Calculated properties

Within r2SCAN+rVV10, trigonal Bi2Pt3S6 [P-3m1] is found to have a ρ of 8.28 g cm⁻³ and an E_coh per atom of 4.23 eV atom⁻¹.